Calculated properties

compound & space group & case & functional & remark & ionization potential (IP) [eV] \\
\hline
Hf₂SSe₃ & - & isolated sheet & hybrid DFT (HSE06) & - & 6.28 \\
cotunnite PbCl₂(1 0 0) & Pnma & thickness t = 7.7 Å & TPSS & - & 6.65 \\
Pb₂SeTe(1 0 0) & P4/nmm & thickness t = 8.9 Å & HSE12 & - & 5.00 \\
sodium palladium hydride Na₂PdH₆ & Fm3̄m & (1 1 1) facet, thickness t = 12.5 Å & DFT (PBEsol) & - & 5.63 \\
gold gallium telluride AuGaTe₃ & P1̄ & (0 1 0) facet, thickness t = 12.8 Å & DFT (r2SCAN) & - & 4.70 \\
BeZn4S5 & R3m & (11-20) surface, 3.7 Å film & HISS & - & 7.38 \\
BiTe2 & C2/m & sheet, 3 layers & TM & - & 4.49 \\
calcium zirconium oxide Ca₂ZrO₄ & Pbam & (1 0 0) facet, thickness t = 11.4 Å & HISS & - & 7.23 \\
yttrium indium selenide YInSe₃ & R3m & isolated sheet, 1 ML & mTASK & doubtful & 5.10 \\
InAl2B2As5 & R3m & (11-20) surface, 7.6 Å film & DFT (PBEsol) & - & 5.12 \\
magnesium mercury telluride MgHgTe₂ & Pmn2₁ & (1 0 0) facet, thickness t = 11.5 Å & DFT (PBEsol) & - & 5.31 \\
WC-type ZrSe(112̄0) & - & thickness t = 21.2 Å & hybrid DFT (HSE06) & - & 3.34 \\
lead tin telluride Pb₄SnTe₅ & I4/mmm & (1 0 0) facet, thickness t = 9.1 Å & DFT (PBEsol) & - & 4.54 \\
barium phosphide Ba₅P₄ & Cmce & (0 0 1) facet, thickness t = 12.5 Å & hybrid DFT (HSE06) & - & 2.25 \\
indium telluride InTe & R3̄m & isolated sheet, 1 ML & HSEsol & - & 5.85 \\
TlCdSbCl₆(112̄0) & P312 & thickness t = 3.4 Å & DFT (r2SCAN) & - & 6.86 \\
TeSe₂ & C2 & isolated sheet, 3-layer-thick film & SCAN+rVV10 & - & 5.25 \\
mercury zinc sulfide HgZnS₂ & Pna2₁ & (0 1 0) facet, thickness t = 15.9 Å & DFT (r2SCAN) & - & 6.02 \\
MgCdI4 & P2/m & sheet, 1 layer & TASK & - & 6.77 \\
calcium tantalum oxide Ca₂Ta₂O₇ & C2/m & (1 1 0) facet, thickness t = 16.3 Å & HSE12+SOC & - & 7.93 \\
Sn3GeSSe7 & Cm & sheet, 1 layer & DFT (r2SCAN) & - & 6.21 \\
rubidium mercury thallium chloride RbHgTlCl₆ & P312 & (112̄0) facet, thickness t = 13.6 Å & HISS & - & 8.86 \\
magnesium tin selenide Mg₃SnSe₄ & I4̄2m & (1 0 0) facet, thickness t = 12.3 Å & MS0 & - & 5.64 \\
cesium mercury gallium selenide CsHg₂GaSe₄ & I222 & (0 0 1) facet, thickness t = 13.7 Å & DFT (r2SCAN) & - & 5.75 \\